Sc₆Se₅S [C2/m, No. 12] | r2SCAN meta-GGA | net moment: 0.00 μB/atom
CaCu4Zn8 [I4/mmm] | r2SCAN meta-GGA | net moment: 0.00 μB/atom
Al₇Fe₅Y [Imm2, No. 44] | r2SCAN meta-GGA | net moment: 0.81 μB/atom; vs measured: Al7Fe5Y (I4/mmm): saturation moment per atom 0.446 μB (iron magnetization per formula unit)
PtGe2 [Pnnm] | DFT (PBEsol) | net moment: 0.00 μB/atom
GaNi₃Pr₂ [R3̄m, No. 166] | r2SCAN meta-GGA (remark: 4f moments left out) | net moment: 0.00 μB/atom
AlCa₂O₃Cl [P4/nmm, No. 129] | r2SCAN meta-GGA | net moment: 0.00 μB/atom
LiZr3Te6 [P-3m1] | r2SCAN+D4 | net moment: 0.00 μB/atom
SnPdF₆ [R3̄, No. 148] | r2SCAN meta-GGA | net moment: 0.00 μB/atom
Ho₃AsS₂ [Immm, No. 71] | r2SCAN+rVV10 (remark: 4f moments left out) | net moment: 0.00 μB/atom
Li3Cu6Al [P21/m] | DFT (PBEsol) | net moment: 0.00 μB/atom
Cd₂OTe [I4̄2d, No. 122] | HSEsol | net moment: 0.00 μB/atom
Al₆MnLu₁₇O₃₆ [P1, No. 1] | r2SCAN meta-GGA (remark: the magnetic order is undecided) | net moment: 0.07 μB/atom
Ni₂Sc₂Ge₃ [Cmcm, No. 63] | r2SCAN meta-GGA | net moment: 0.00 μB/atom
CaZn7O8 [P3m1] | HSE06 hybrid DFT | net moment: 0.00 μB/atom
Li5Ni3Sn2O10 [P1] | HSE06 hybrid DFT | net moment: 0.00 μB/atom
La31Cr [Pm-3m] | r2SCAN meta-GGA | net moment: 0.00 μB/atom
Cu₂CsSe₃ [Cmcm, No. 63] | r2SCAN+rVV10 | net moment: 0.00 μB/atom
ZnAg₂SiTe₄ [I4̄, No. 82] | HSE06 hybrid DFT | net moment: 0.00 μB/atom
MgMn4O8 [P-1] | HSE06 hybrid DFT | net moment: 0.00 μB/atom
AgPS [Pbcn, No. 60] | r2SCAN meta-GGA | net moment: 0.00 μB/atom
NbCoO₄ [I4₁md, No. 109] | r2SCAN meta-GGA | net moment: 0.00 μB/atom
MgBaTe₂O₇ [Ama2, No. 40] | r2SCAN+rVV10 | net moment: 0.00 μB/atom
InPd₈Sb₂ [C2/m, No. 12] | r2SCAN meta-GGA | net moment: 0.00 μB/atom
δ-Ni₂Si | DFT-LDA | net moment: 0.00 μB/atom